The (110) surface of Pt2ZnSi2 in No. 12 (16.5 Å thick) was studied in HSE06, where its density of states within about 0.2 eV of the Fermi level equals 0.177 states/eV per atom.

Within r2SCAN+SOC, V3W in No. 225 is found to have a density of states within about 0.2 eV of the Fermi level of 1.367 states/eV per atom and a mean Fermi velocity of 4.245 10⁵ m/s.

Within SCAN+rVV10, the (10-10) surface of Y3PTe2 in No. 164 (10.7 Å thick) is found to have a density of states within about 0.2 eV of the Fermi level of 0.523 states/eV per atom.

Within r²SCAN, the (10-11) surface of Au3Al2 in No. 166 (10.5 Å thick) is found to have a density of states within about 0.2 eV of the Fermi level of 0.354 states/eV per atom.

Within PBEsol, a (100) film of YAuCuSi2 (about 10 Å thick, with Ag for the outermost Au) is found to have a density of states within about 0.2 eV of the Fermi level of 0.380 states/eV per atom.

FeCo3Ni2 in No. 12 was studied in PBEsol, where its density of states within about 0.2 eV of the Fermi level equals 1.055 states/eV per atom, its spin polarisation near the Fermi level equals -68.86 %, its shear modulus (Hill average) equals 97.14 GPa, its Young's modulus (Hill average) equals 255.4 GPa, its largest spin moment on one atom equals 2.576 μB and its Poisson's ratio (Hill average) equals 0.315.

The (100) surface of Ti3Au4Al in No. 139 (4.4 Å thick) was studied in r²SCAN, where its density of states within about 0.2 eV of the Fermi level equals 0.724 states/eV per atom, its spin polarisation near the Fermi level equals 24.51 % and its largest spin moment on one atom equals 1.118 μB.

Within LDA, the (100) surface of YPd2Zn4 in No. 136 (3.7 Å thick) (remark: doubtful) is found to have a density of states within about 0.2 eV of the Fermi level of 0.629 states/eV per atom.

Nb2VSi2 in P4/mbm was studied in BEEF-vdW, where its density of states within about 0.2 eV of the Fermi level equals 0.762 states/eV per atom.

The (111) surface of Co (cobalt) in No. 225 (8.0 Å thick) was studied in r²SCAN, where its density of states within about 0.2 eV of the Fermi level equals 0.739 states/eV per atom, its spin polarisation near the Fermi level equals -65.66 %, its largest spin moment on one atom equals 1.956 μB and its orbital moment of the most magnetic element equals 0.076 μB.

The (110) surface of Mg2PdAu8 in C2/m (3.9 Å film) was studied in HSE06 (remark: doubtful: the cells may differ in a second way, such as a distortion that only some of them made, so their differences needn't come from the stated change), where its density of states within about 0.2 eV of the Fermi level equals 0.261 states/eV per atom.

Within PBEsol, the (100) surface of HfPt8 in No. 139 (4.2 Å thick) is found to have a density of states within about 0.2 eV of the Fermi level of 1.972 states/eV per atom.